When RbGaGe in P63/mmc is calculated with SevenNet-0+D3(BJ) (machine-learned potential), the V/N is 30 A^3/atom.

We ran optPBE-vdW on Mn2GaSi in P4/mmm (at the lattice parameters of Mn2AlSi) and found that its softest optical mode frequency at q = 0 (negative if unstable) is 173.2 1/cm.